Calculated properties

Crystal & Space group & Method & Result \\
\hline
V4Mn3Fe & Pmmm & DFT (r2SCAN) & electron occupation of the 3d subshell per vanadium atom 3.9; vanadium 3d band centre (filled states only, Fermi level at zero) -2.00 eV; electron occupation of the 3d subshell per manganese atom 5.8; manganese 3d band centre (filled states only, Fermi level at zero) -2.53 eV; electron occupation of the 3d subshell per iron atom 6.7; iron 3d band centre (filled states only, Fermi level at zero) -3.10 eV \\
Li2W2O7 & P-1 & DFT (r2SCAN) & electron occupation of the 5d subshell per tungsten atom 3.1; mean energy of the filled tungsten 5d states measured from the valence band edge -3.76 eV; electron occupation of the 2p subshell per oxygen atom 4.9; mean energy of the filled oxygen 2p states measured from the valence band edge -2.11 eV \\
monoclinic Ge$_{2}$OF$_{2}$ & #12 & r2SCAN+rVV10 & ΔH$_{f}$ -1.83 eV atom⁻¹ \\
triclinic Ta$_{2}$Mg$_{2}$O$_{7}$ & #2 & DFT (r2SCAN) & G 54.0 GPa; elastic modulus 141 GPa; Poisson's ratio 0.30; mass density 6.27 g/cm³; bulk modulus of elasticity 118 GPa; universal anisotropy index A^U 1.0 \\
thenardite-type Cd$_{2}$SiO$_{4}$ & - & hybrid DFT (HSE06) & calculated bandgap energy 3.21 eV \\
tetragonal PtFeY$_{2}$C & #123 & DFT (r2SCAN) & N(E$_{F}$) 0.50 per eV per atom \\
CaMnC & P4/nmm & r2SCAN+rVV10 & PDOS(E$_{F}$) of calcium 3d orbitals per eV per atom of Ca 0.18; PDOS(E$_{F}$) of manganese 3d orbitals per eV per atom of Mn 0.41; PDOS(E$_{F}$) of carbon 2p orbitals per eV per atom of C 0.090 \\
CsRb2Ca2F7 & I4/mmm & DFT (r2SCAN) & atomic volume 19.2 Å^3/atom \\